Simulation summary

H-passivated Si(001)-2×1, band of the antisymmetric B-H stretch of BH2 bonded to two Ge (one mode per cell) at the reacting site after the step BH3(g) + H* → BH2* + H2(g) (at a surface Ge atom next to Ge), computational cell 2.4 nm² in area / r²SCAN+rVV10 (remark: not checked against measurements; this method's intensities are noisy on Si and Ge, and weak ones by twofold or more; the product may have lower forms) / integrated IR absorption intensity per cell, polarised along the surface normal: 0.0 km/mol
hydroxylated α-cristobalite SiO$_2$(101) (single silanols, 4.9 OH/nm²), band of the bend of OH bonded to Si (mixed with the motion of the slab's own bonds; Si-O stretch of OH bonded to Si; 4 modes per cell) at the reacting site before the step O-H* + HfCp(NMe2)3 → O-Hf(C5H5)(NMe2)2* + HNMe2, computational cell 1.6 nm² in area / GGA-PBEsol (remark: not checked against measurements; rough, from few k-points) / IR band intensity per simulation cell (sum over both field directions parallel to the surface): 330 km/mol
otherwise H-covered Ge(001)-2×1, with its top layer of Si, band of the scissor of SiH2 bonded to two Ge (one mode per cell) at the reacting site before the step Cl* + H* → HCl(g) (with both atoms from the first of two neighbouring top atoms that aren't dimerised (SiH-Cl and SiH-H); each site atom also has an outer H), 2.6 nm² cell / r²SCAN+rVV10 (remark: not checked against measurements; this method's intensities are noisy on Si and Ge, and weak ones by twofold or more) / integrated IR absorption intensity per cell, polarised along the surface normal: 27 km/mol
β-Si3N4(0001) with 6.0 NH2 and 6.0 NH per nm², band of the torsion of CH3 bonded to N (mixed with the torsion of CH3 bonded to C; 2 modes per cell) at the reacting site after the step N-H* + Hf(NEtMe)4 → N-Hf(NEtMe)3* + HNEtMe, 1.5 nm² cell / GGA-PBEsol (remark: not checked against measurements; the product may have lower forms; less sure, as it couples to atoms that were held; rough, from few k-points) / IR band intensity per simulation cell (sum over both field directions parallel to the surface): 8.6 km/mol